crystal; symmetry; case; theory; remark; ionization energy [eV]
MgSeO4(100); I-4; 13.5 Å thick; r2SCAN; -; 8.8
Sr3In2P4; Pnnm; (001) surface, 6.4 Å film; r2SCAN; -; 3.9
Mg3S2Se(010); Cc; 12.2 Å thick; SCAN+rVV10; -; 6.6
Sc2InAlN4(110); P4mm; 6.7 Å thick; r2SCAN; -; 3.9
LiTlZnSe2(010); C2/m; 8.3 Å thick; HSE06; -; 5.4
Cs2RuO2Cl4(100); I4/mmm; 7.2 Å thick; HSE06; -; 7.6
Cs2PtF6; P-3m1; (11-20) surface, 9.3 Å film; HSE06; -; 7.6
KIrF6; -; (11-20) film, about 8 Å thick (on the ordered crystal's own axes), with Br for the outermost F; r2SCAN; doubtful: the cells may be in different spin or electronic states, so their differences needn't come from the stated change; 6.2
Cs2PdI2Cl4(100); I4/mmm; 4.0 Å thick; r2SCAN; -; 6.4
Sr2ScBiO6(11-20); R-3; 8.7 Å thick; HSEsol; -; 6.9
TcCl3; C2/m; sheet, 1 layer; HSE06+D3(BJ); -; 6.5
Hf2PtS3Se3; -; neutral vacancy on the S sublattice (V_S) (site 2 of 3) in a sheet, 27-atom supercell; PBEsol; -; 5.6